Compound & Space group & Method & Calculated LAK direct–fundamental gap difference [eV] \\
\hline
monoclinic RuOsTe$_{4}$ & P2/m, #10 & LAK & 0.48 \\